Calculated properties

formula, space group, system, functional, remark, result, measured
SrGa2Te4 (010) surface, No. 66, "terminated by half a plane of Sr, with Te beneath, from the bulk band edges", hybrid DFT (HSE06), -, EA 3.2 eV, -
Mg7In, I4/mmm, "(101) surface, ending in half a plane of In over Mg", DFT (r2SCAN), -, outward displacement of the outermost In atoms relative to the slab centre -0.27 Å, -
Ag5(PO4)Se (101) surface, No. 129, "terminated by 2 O, with O beneath", DFT (r2SCAN), -, outward displacement of the outermost O atoms relative to the slab centre -0.06 Å, -
Ba3TiS5, No. 140, "titanium interstitial (Ti_i), in the growth environment that most promotes this defect", r2SCAN+rVV10 with HSE06 band edges, further charges may be stable, formation energy with the Fermi level at midgap 2.29 eV, -
InSbS3, No. 62, interstitial hydrogen atom (H_i), r2SCAN+rVV10 with HSE06 band edges, -, (+/-) thermodynamic transition level above the valence band edge 1.83 eV; (+/-) thermodynamic transition level below the conduction band edge 0.30 eV, -
Ti4CO5 (100) surface, No. 12, "TiO2-terminated, with Ti2CO beneath", r2SCAN+U, -, surface formation energy 0.8 J m-2, -
CsNb4Br11, Pmma, "S on Br's site, site 4j at 0.09 0.5 0.22", r2SCAN+rVV10 with HSE06 band edges, -, (+/0) thermodynamic transition level above the valence band edge 0.05 eV; (+/0) thermodynamic transition level below the conduction band edge 1.04 eV; (0/-) thermodynamic transition level above the valence band edge 0.88 eV; (0/-) thermodynamic transition level below the conduction band edge 0.21 eV, -
indium monoantimonide-I (100) surface, -, "terminated by half a plane of In, with Sb beneath, from the bulk band edges", hybrid DFT (HSE06), -, ionization potential (IP) 4.6 eV, InSb (F-43m): ionisation energy = 4.8 eV (sum of gap and electron affinity)
PtSnSe, No. 29, "tin vacancy (V_Sn), in the growth environment that most promotes this defect", r2SCAN with HSE06 band edges, -, formation energy with the Fermi level at midgap 1.69 eV, -
SrMnO(BO3), No. 62, "(101) surface, terminated by O (out of SrO3), with B, SrO2 (out of SrO3) and Sr beneath", r2SCAN+U, -, outward displacement of the outermost O atoms relative to the slab centre -0.36 Å, -
Sr3GaP3 (100) surface, No. 64, "terminated by 2 Sr, with 2 P beneath", r2SCAN+rVV10, -, theoretical energy gap at the surface 0.98 eV, -
SiS2-type beryllium diiodide, -, "fluorine at the iodine position (F_I), at the chemical potentials of the host's decomposition phases", r2SCAN+rVV10 with HSE06 band edges, -, "defect formation energy ΔHD,q (q = 0, EF = EV) 0.59 eV; defect formation energy ΔHD,q (q = -1, EF = EV) 5.61 eV; defect formation energy ΔHD,q (q = -2, EF = EV) 9.33 eV", -